Calculated properties

1. the reaction CH3OH* → CH3* + OH* on Ru(0001) precovered with 1.9 (Cp) per nm², 1.59 nm² cell: optB88-vdW//rev-vdW-DF2 (remark: the same calculation in rev-vdW-DF2 missed its lab check on clean surfaces' barriers; the clean surface's cell may differ in width) energy of the transition state less that on the clean surface, both relative to the gas 0.08 eV
2. gaseous Hf(CF3)(OMe)3, name: trimethoxo(trifluoromethyl)hafnium: binary-encounter-Bethe (BEB) theory on G0W0 levels//ωB97X-D3(BJ) (remark: not checked against measurements) total electron-impact ionization cross section at 12 eV 0.446 Å², total electron-impact ionization cross section at 15 eV 2.07 Å², total electron-impact ionization cross section at 20 eV 6.48 Å², total electron-impact ionization cross section at 30 eV 13.8 Å², total electron-impact ionization cross section at 50 eV 20.8 Å², total electron-impact ionization cross section at 70 eV 23.2 Å²
3. monoclinic hafnium dioxide (P2_1/c, monoclinic), substitutional Al on the Hf site complexed with an O vacancy, on O bonded to 3 Hf at 2.08 Å on average, magnetization 0 μB per cell at charge +1 and 1 μB per cell at charge 0: HSE06 hybrid DFT transition level above valence band (+1/0) 4.29 eV, transition level below conduction band (+1/0) 1.43 eV
4. β-gallia, substitutional Os on the Ga site, charge +2, spin 3/2, on the Ga site with 6 O at a mean 2.00 Å, about Cs symmetry, nucleus: O with 2 Ga at 1.89 Å and 1 Os at 1.94 Å, 1.94 Å from the atom with the most spin: r2SCAN on HSE06 geometries quadrupole coupling eQVzz/h of ¹⁷O 5.80 MHz, net spin on the atom (in its Voronoi cell) 0.158 electrons
5. amorphous InGaZnO_x (In/Ga/Zn molar ratio 1/3/6), O atom (bonded to 2 Ga and 2 Zn; 1.78 Å from the defect) at an O vacancy with one H 4.0 Å away (charge -1; as H on metal; the missing O was bonded to 2 Ga and 2 Zn; the metals nearest to the vacant site are Ga at 1.3 Å, Zn at 1.8 Å, Zn at 2.0 Å, Zn at 3.1 Å and Ga at 3.6 Å): r2SCAN meta-GGA (remark: not checked against measurements; a learned potential made the glass; metals trap two of the electrons, and in HSE06 such forms are almost never as stable as charge +1; includes a lasting rearrangement of the glass; without the cell's charged background, about 0.2 eV higher per unit of positive charge; with the core hole its sign may differ) initial-state O 1s binding-energy shift (relative to its element's mean in the defect-free film) -0.07 eV, initial-state O 1s binding-energy shift (relative to the same atom without the defect) -0.56 eV
6. an N vacancy near the interface of SiO2 on the polar faces of Al0.25Ga0.75N, 5.8 Å into the Al0.25Ga0.75N from interface 2, the N face, (000-1), of Al0.25Ga0.75N against SiO2, at a site bonded to 2 Al + 2 Ga: TASK (remark: one site in one model; includes a wider rearrangement of the stack; not converged with the cell's size; an unsure charge correction; the same calculation in HSE06 missed its lab check) effective correlation energy U (charge +2) -0.26 eV
7. substitutional N on the O site in amorphous Ga-Zn-O (Ga:Zn = 5:1): HSE06 hybrid DFT (remark: a learned potential made the glass; not checked against measurements, and a related check on crystals missed; a single hole may be bound too weakly) standard deviation over sites of the effective correlation energy U 0.50 eV
8. an intermediate of the gas-phase ligand exchange Rh(Me-amd)(CO)2 + SiH3N(CH3)2 → Rh(N(CH3)2)(CO)2 + SiH3N(C(CH3)(NCH3))(CH3), singlet, with both the old and the new bonds; Me-amd: N,N'-dimethylacetamidinate: PW6B95-D3(BJ)//ωB97X-D3(BJ) (remark: not checked against measurements) enthalpy at 298 K relative to the separated reactants -9.7 kJ/mol
9. H/Ge(100)-(2×1) with H-Ge-Ge-H dimers, etch step (*Ge)2(*GeH)Ge• + F2(g) → (*Ge)2(*GeH)GeF + F(g) (the dangling bond taking F from F2), simulation cell of 1.28 nm²: rev-vdW-DF2//r2SCAN+rVV10 (remark: r2SCAN+rVV10 missed its lab check on barriers; no saddle was found; other bonds change too; semilocal DFT tends to lower or remove radicals' barriers) overall barrier (largest rise from any state to a later one, desorption included) 3.54 eV
10. Si(100)-(2×1), with one H on each dimer atom, N atom (in C6H18N3V; bonded to 2 C and V; one of 3 alike) of the adsorbed product of the step Si-H* + V(NMe2)4 → Si-V(NMe2)3* + HNMe2, coverage 0.85 per nm²: PBEsol ΔSCF on r2SCAN+rVV10 geometries (remark: its lab check passed, but had no case like this; the product may have lower forms) core-level N 1s binding energy (from the vacuum level of the adsorbate-free surface, calibrated to one measured line) 402.83 eV
11. additional lanthanum atom in the amorphous MgAl2O4 matrix, net charge +3, mean of per-cell minimum-energy sites: r2SCAN meta-GGA (remark: a learned potential made the glass) Bader charge of La 2.21 e, net spin moment 0.0 μB
12. Co_Sc substitutional defect at the Σ11 (113)/[1-10] symmetric tilt GB in L1₂ Al3Sc, solute concentration per unit boundary area: 0.9 nm⁻²: DFT (PBEsol) (remark: the functionals differ on the solute's moment) magnetic moment of the Co solute 0.00 μB